Simulation summary

ordered MoS0.5Se1.5 (Imm2), Vac_{Mo} (q = 0) (next to 4 S and 2 Se), supercell size: 24 atoms; r²SCAN+D3(BJ); average outward movement of the atoms coordinating the defect site 0.015 Å; maximum host-atom displacement 0.082 Å
ordered BaSe0.75S0.25 (Pm-3m); GGA-PBE; density 4.719 g cm⁻³; average nearest-neighbour interatomic distance 3.302 Å; a-axis length 6.603 Å; average distance from S to its 6 nearest neighbors 3.302 Å; average distance from Se to its 6 nearest neighbors 3.302 Å
LaFe2Ir2As12 (C2/m); PET-OMat-S (machine-learned potential); isotropic shear modulus μ (Hill approximation) 89.06 GPa; Young's modulus (Voigt–Reuss–Hill average) 214.4 GPa; frequency of the highest optical mode at Γ in the computed cell 307.1 cm⁻¹
In2BP2As (I-4m2), (100) surface, thickness t = 5.7 Å; GGA-PBEsol; near-Fermi-level density of states (DOS, window half-width ≈ 0.2 eV) 0.169 states/eV per atom
FeNiTi2O6 (R3); GGA-PBE; total magnetic moment per atom 0.4 μ_B/atom
FeCo2Ni2 (C2/m), (100) surface, thickness t = 7.1 Å; GGA-PBEsol; surface energy 2.9 J m⁻²
Ta2CS, (11-20) thin film, ≈8-Å-thick layer with the outermost C substituted by Si, indices in the ordered crystal's lattice basis; GGA-PBEsol; average nearest-neighbour interatomic distance 2.264 Å; thickness d from the bottommost to the topmost atom 7.690 Å; shortest interatomic distance between a substituted site and the remainder of the film 2.508 Å
Na2MoO4 (I4_1/amd), F_{O}, 1 out of 16; r²SCAN; calculated maximum bandgap in the neighbourhood of the Fermi energy 3.117 eV; calculated HOMO-LUMO gap 0.927 eV; vs experimental value: undoped Na2MoO4 (Fd-3m): optical gap 4.57 eV (absorption edge from [F(R)hv]^2 plot, UV-Vis diffuse reflectance)
Na3Ag2Cl5 (R-3m); PET-MAD-S 1.6 (machine-learned potential) (remark: without LO-TO splitting); highest optical phonon frequency at Γ 240 cm⁻¹
YSc2In2N5 (C2/m); GGA-PBE; separation of the closest pair of atoms 2.235 Å
α-Sn (Fd-3m), (001) surface, 5.0 Å film, hydrogen-capped; revPBE; surface energy γ relative to the bulk crystal and gas-phase H2 0.539 J m⁻²
ordered Ge0.5Si0.5O2 (P2/c), (001) surface, thickness t = 9.3 Å; r²SCAN; ionization potential (IP) 7.7 eV
orthorhombic NaBF4, (001) surface, thickness t = 6.9 Å; r²SCAN; average nearest-neighbour interatomic distance 1.545 Å; height difference between the highest and lowest nuclei in the film 5.628 Å; separation of the closest pair of atoms 1.389 Å
NbSe2, 2D form, at an in-plane biaxial strain of +0.5%; GFN1-xTB (tight binding); near-Fermi-level density of states (DOS, window half-width ≈ 0.4 eV) 1.059 states/eV per atom
Ru3Ni (Cmc2_1), (110) surface, thickness t = 9.0 Å; MACE-MPA-0 (machine-learned potential); surface energy 2.9 J m⁻²
ordered BiSBr0.5Cl0.5 (Pmn2_1); LAK (remark: doubtful: it includes the strain energy of another functional's geometry); formation energy per atom -0.8 eV/atom
ordered Sc0.5In0.5N (Pm), Vac_{Sc} (q = 0) (site 2 of 3), relative to the pure elements, supercell of 24 atoms; GGA-PBEsol (remark: doubtful: it relaxed to a cell whose proportions differ from the given one's by over 8%); defect formation enthalpy ΔHf 9.2 eV
RbNaH2O2 (Pm), neutral H vacancy (site 2 of 2), 48-atom cell; r²SCAN; net spin magnetisation per cell 1 μB; largest local magnetic moment (spin contribution) 0.754 μB
LaSO (Cmce), (110) surface, thickness t = 5.4 Å; r²SCAN; EA 1.7 eV
ordered Ga0.8Al0.2As (Imm2), (100) surface, thickness t = 6.0 Å; GGA-PBEsol; ionization potential (IP) 5.1 eV
NaBaP (P-62m), (10-10) surface, thickness t = 13.6 Å; B3LYP; calculated direct band gap 1.454 eV
TiSiO4 (P2); GGA-PBE; a-axis length 5.902 Å; cell parameter along the b axis 5.398 Å; lattice constant c 9.359 Å; density 2.338 g cm⁻³; average nearest-neighbour interatomic distance 1.691 Å; β angle of the conventional unit cell 90.04 deg
ordered Hf0.5Zr3.5CN3 (Pm); PET-OMAD-S (machine-learned potential); polycrystalline shear wave velocity 4.200 km/s; θD^el 606.7 K
t-HfO2, (100) surface, thickness t = 5.4 Å; HSE06@PBE; ionization potential (IP) 6.0 eV